DFT results

[HSE06 on r²SCAN geometries] amorphous InGaZnO4 quenched at 270 K/ps, In atom (bonded to 5 O; 3.24 Å from the defect) at interstitial H (charge +1; as a hydroxyl; nearest metals Ga at 2.5 Å, In at 2.7 Å, Zn at 3.0 Å, In at 3.2 Å and Ga at 3.6 Å) (remark: such values missed their lab check, which had only other elements; a learned potential made the glass): ¹¹⁵In NQCC (C_Q) = 321 MHz
[r²SCAN] amorphous In-Ga-Zn-O (In:Ga:Zn = 2:1:1), In atom (bonded to 6 O; 3.03 Å from the defect) at interstitial H (charge -1; as a hydroxyl; nearest metals Zn at 2.5 Å, Ga at 2.8 Å, In at 2.8 Å, In at 3.0 Å and In at 3.0 Å) (remark: such values missed their lab check, which had only other elements; a learned potential made the glass; it may ionize in a larger cell; metals trap two of the electrons, and in HSE06 such forms are almost never as stable as charge +1): ¹¹⁵In NQCC (C_Q) = 180 MHz, quadrupolar asymmetry parameter η_Q = 0.62
[HSE06 on r²SCAN geometries] amorphous In-Ga-Zn-O (In:Ga:Zn = 1:1:2), In atom (with a share of the trapped electrons; neighbours O at 2.07, 2.27, 2.28 and 2.32 Å; nearest metal Zn at 2.56 Å; 1.97 Å from the defect) at an O vacancy holding one H (charge -1; as H on metal; the missing O was bonded to 1 In and 2 Zn; nearest metals Zn at 1.6 Å, Zn at 1.9 Å, In at 2.0 Å, Zn at 3.0 Å and Zn at 3.1 Å) (remark: such values missed their lab check, which had only other elements; a learned potential made the glass; it may ionize in a larger cell; metals trap two of the electrons, and in HSE06 such forms are almost never as stable as charge +1): ¹¹⁵In NQCC (C_Q) = -447 MHz, quadrupolar asymmetry parameter η_Q = 0.39
[r²SCAN] amorphous InGaO_x (In/Ga = 1/2), In atom (bonded to 6 O at 2.11 to 2.38 Å), sample 2, generated by quenching, no defect introduced (remark: such values missed their lab check, which had only other elements; a learned potential made the glass; the sign means little, as η is near 1): ¹¹⁵In NQCC (C_Q) = 166 MHz, quadrupolar asymmetry parameter η_Q = 0.99
[r²SCAN] amorphous In-Ga-Zn-O (In:Ga:Zn = 4:2:3), In atom (bonded to 6 O; 3.53 Å from the defect) at interstitial H (charge -1; as a hydroxyl; nearest metals Ga at 2.4 Å, Zn at 2.5 Å, Ga at 2.8 Å, Ga at 2.9 Å and In at 3.0 Å) (remark: such values missed their lab check, which had only other elements; a learned potential made the glass; it may ionize in a larger cell; metals trap two of the electrons, and in HSE06 such forms are almost never as stable as charge +1; includes a lasting rearrangement of the glass): ¹¹⁵In NQCC (C_Q) = -317 MHz, quadrupolar asymmetry parameter η_Q = 0.27
[HSE06 on r²SCAN geometries] amorphous In-Ga-Zn-O (In:Ga:Zn = 1:3:2), In atom (bonded to 5 O; to 6 O without the defect; 2.42 Å from the defect) at an O vacancy (charge 0; the missing O was bonded to 1 In, 1 Ga and 1 Zn; nearest metals Ga at 1.4 Å, Zn at 1.6 Å, In at 2.4 Å, Ga at 3.1 Å and In at 3.4 Å) (remark: such values missed their lab check, which had only other elements; a learned potential made the glass): ¹¹⁵In NQCC (C_Q) = -267 MHz
[HSE06 on r²SCAN geometries] amorphous InGaO_x (In/Ga = 1/1), In atom (bonded to 6 O; 3.82 Å from the defect) at interstitial H (charge -1; as a hydroxyl; nearest metals Ga at 2.4 Å, Ga at 2.4 Å, Ga at 2.6 Å, In at 2.9 Å and In at 3.1 Å) (remark: such values missed their lab check, which had only other elements; a learned potential made the glass; it may ionize in a larger cell; metals trap two of the electrons, and in HSE06 such forms are almost never as stable as charge +1; includes a lasting rearrangement of the glass): ¹¹⁵In NQCC (C_Q) = -374 MHz
[r²SCAN] amorphous InZnO_x (In/Zn = 1/2), In atom (bonded to 6 O; 3.58 Å from the defect) at an O vacancy holding one H (charge +1; as H on metal; the missing O was bonded to 1 In and 2 Zn; nearest metals Zn at 1.9 Å, In at 2.0 Å, Zn at 2.0 Å, In at 3.2 Å and Zn at 3.3 Å) (remark: such values missed their lab check, which had only other elements; a learned potential made the glass): ¹¹⁵In NQCC (C_Q) = 130 MHz, quadrupolar asymmetry parameter η_Q = 0.41
[HSE06 on r²SCAN geometries] amorphous In-Ga-Zn-O (In:Ga:Zn = 5:1:6), In atom (bonded to 5 O; 3.09 Å from the defect) at interstitial H (charge -1; as a hydroxyl; nearest metals Zn at 2.3 Å, In at 2.6 Å, In at 2.8 Å, Zn at 2.9 Å and In at 2.9 Å) (remark: such values missed their lab check, which had only other elements; a learned potential made the glass; it may ionize in a larger cell; metals trap two of the electrons, and in HSE06 such forms are almost never as stable as charge +1; the sign means little, as η is near 1): ¹¹⁵In NQCC (C_Q) = 266 MHz
[LAK on r²SCAN geometries] amorphous In-Zn oxide (In:Zn = 1:3), In atom (bonded to 6 O; 3.99 Å from the defect) at an O vacancy holding one H (charge +1; as H on metal; the missing O was bonded to 1 In and 3 Zn; nearest metals Zn at 2.0 Å, Zn at 2.0 Å, In at 2.4 Å, Zn at 2.4 Å and Zn at 3.2 Å) (remark: such values missed their lab check, which had only other elements; a learned potential made the glass): ¹¹⁵In NQCC (C_Q) = 114 MHz
[r²SCAN] amorphous InGaO_x (In/Ga = 3/1), In atom (bonded to 4 O and 1 H; to 6 O without the defect; 1.79 Å from the defect) at an O vacancy holding two H (charge +2; as one H on metal and a hydroxyl; the missing O was bonded to 1 In and 2 Ga; nearest metals In at 1.8 Å, Ga at 1.8 Å, Ga at 2.7 Å, Ga at 2.9 Å and Ga at 3.5 Å) (remark: such values missed their lab check, which had only other elements; a learned potential made the glass): ¹¹⁵In NQCC (C_Q) = 289 MHz, quadrupolar asymmetry parameter η_Q = 0.28
[r²SCAN] amorphous In-Ga-Zn-O (In:Ga:Zn = 10:1:1), In atom (bonded to 5 O; 2.97 Å from the defect) at an O vacancy holding one H (charge -1; as H on metal; the missing O was bonded to 2 In and 1 Ga; nearest metals Ga at 2.0 Å, In at 2.7 Å, In at 3.0 Å, In at 3.1 Å and In at 3.4 Å) (remark: such values missed their lab check, which had only other elements; a learned potential made the glass; it may ionize in a larger cell; metals trap two of the electrons, and in HSE06 such forms are almost never as stable as charge +1; includes a lasting rearrangement of the glass): ¹¹⁵In NQCC (C_Q) = 138 MHz, quadrupolar asymmetry parameter η_Q = 0.78
[HSE06 on r²SCAN geometries] amorphous In-Ga-Zn-O (In:Ga:Zn = 1:3:6), In atom (bonded to 6 O; to 5 O without the defect; 2.80 Å from the defect) at interstitial H (charge -1; as a hydroxyl; nearest metals Zn at 2.4 Å, Zn at 2.7 Å, In at 2.7 Å, In at 2.7 Å and In at 2.8 Å) (remark: such values missed their lab check, which had only other elements; a learned potential made the glass; metals trap two of the electrons, and in HSE06 such forms are almost never as stable as charge +1; includes a lasting rearrangement of the glass): ¹¹⁵In NQCC (C_Q) = -161 MHz
[r²SCAN] amorphous In-Ga-Zn-O (In:Ga:Zn = 4:1:1), In atom (bonded to 5 O and 1 H; to 6 O without the defect; 1.81 Å from the defect) at interstitial H (charge -1; as H on metal; nearest metals Zn at 1.8 Å, In at 1.8 Å, In at 2.8 Å, Ga at 2.9 Å and In at 3.0 Å) (remark: such values missed their lab check, which had only other elements; a learned potential made the glass; usually not the lowest form at this charge): ¹¹⁵In NQCC (C_Q) = 235 MHz, quadrupolar asymmetry parameter η_Q = 0.12
[HSE06 on r²SCAN geometries] amorphous InZnO_x (In/Zn = 1/1), In atom (bonded to 6 O at 2.09 to 2.48 Å), sample 2, generated by quenching, no defect introduced (remark: such values missed their lab check, which had only other elements; a learned potential made the glass): ¹¹⁵In NQCC (C_Q) = 338 MHz
[r²SCAN] amorphous In-Ga-Zn-O (In:Ga:Zn = 5:1:3), In atom (bonded to 5 O; 3.27 Å from the defect) at interstitial H (charge -1; as H on metal; nearest metals Zn at 1.7 Å, In at 1.7 Å, Zn at 2.5 Å, In at 3.1 Å and In at 3.3 Å) (remark: such values missed their lab check, which had only other elements; a learned potential made the glass; usually not the lowest form at this charge): ¹¹⁵In NQCC (C_Q) = 147 MHz, quadrupolar asymmetry parameter η_Q = 0.87
[r²SCAN] amorphous In-Ga-Zn-O (In:Ga:Zn = 3:1:1), In atom (bonded to 5 O at 2.05 to 2.29 Å), sample 1, generated by quenching, no defect introduced (remark: such values missed their lab check, which had only other elements; a learned potential made the glass): ¹¹⁵In NQCC (C_Q) = 153 MHz, quadrupolar asymmetry parameter η_Q = 0.29
[LAK on r²SCAN geometries] amorphous In-Zn oxide (In:Zn = 5:1), In atom (with a share of the trapped electrons; neighbours O at 2.12, 2.16 and 2.32 Å; nearest metal In at 2.82 Å; 2.87 Å from the defect) at interstitial H (charge -1; as a hydroxyl; nearest metals In at 2.4 Å, In at 2.6 Å, In at 2.6 Å, In at 2.9 Å and In at 3.0 Å) (remark: such values missed their lab check, which had only other elements; a learned potential made the glass; it may ionize in a larger cell; metals trap two of the electrons, and in HSE06 such forms are almost never as stable as charge +1; includes a lasting rearrangement of the glass): ¹¹⁵In NQCC (C_Q) = -422 MHz, quadrupolar asymmetry parameter η_Q = 0.85
[HSE06 on r²SCAN geometries] amorphous In-Ga-Zn-O (In:Ga:Zn = 2:2:1), In atom (bonded to 6 O; 2.84 Å from the defect) at interstitial H (charge -1; as a hydroxyl; nearest metals Ga at 2.4 Å, Zn at 2.6 Å, Zn at 2.6 Å, In at 2.8 Å and Ga at 2.9 Å) (remark: such values missed their lab check, which had only other elements; a learned potential made the glass; it may ionize in a larger cell; metals trap two of the electrons, and in HSE06 such forms are almost never as stable as charge +1): ¹¹⁵In NQCC (C_Q) = -125 MHz
[r²SCAN with semicore states] amorphous In-Ga-Zn oxide (In:Ga:Zn = 2:1:3), In atom (bonded to 5 O at 2.10 to 2.20 Å), defect-free, quenched sample 2 (remark: such values missed their lab check, which had only other elements; a learned potential made the glass): ¹¹⁵In NQCC (C_Q) = 277 MHz
[r²SCAN] non-crystalline In2O3, In atom (bonded to 5 O at 2.09 to 2.17 Å) (the higher in coupling of 2 such), sample 3, generated by quenching, no defect introduced (remark: such values missed their lab check, which had only other elements; a learned potential made the glass): ¹¹⁵In NQCC (C_Q) = 128 MHz, quadrupolar asymmetry parameter η_Q = 0.81
[LAK on r²SCAN geometries] amorphous In-Ga-Zn-O (In:Ga:Zn = 1:1:4), In atom (bonded to 5 O; 3.78 Å from the defect) at an O vacancy (charge 0; the missing O was bonded to 1 In, 1 Ga and 1 Zn; nearest metals In at 1.9 Å, Zn at 2.0 Å, Ga at 2.0 Å, Zn at 3.2 Å and Zn at 3.3 Å) (remark: such values missed their lab check, which had only other elements; a learned potential made the glass; it may ionize in a larger cell): ¹¹⁵In NQCC (C_Q) = 319 MHz
[r²SCAN] amorphous In-Ga-Zn-O (In:Ga:Zn = 2:3:1), In atom (bonded to 5 O and 1 H; to 6 O without the defect; 1.94 Å from the defect) at an O vacancy holding one H (charge +1; as H on metal; the missing O was bonded to 1 In and 2 Ga; nearest metals Ga at 2.0 Å, In at 2.0 Å, Ga at 2.4 Å, Ga at 3.5 Å and Zn at 3.5 Å) (remark: such values missed their lab check, which had only other elements; a learned potential made the glass): ¹¹⁵In NQCC (C_Q) = 196 MHz, quadrupolar asymmetry parameter η_Q = 0.48